First-principles data

[PBE0] monoclinic hafnium oxide, In_Hf-C_O (remark: the host may rearrange around C_O–In_Hf(+2)): binding energy (positive if they attract) (C_O(+3) + In_Hf(-1) → C_O–In_Hf(+2)) = 1.22 eV